Crystal, Space group, Functional, Remark, ΔH_mix relative to Sn2Si3 (Imm2) and Sn2Ge3 (Imm2) [meV/atom]
Sn4SiGe5, #44, DFT (LDA), doubtful: it includes the strain energy of another functional's geometry, -0.859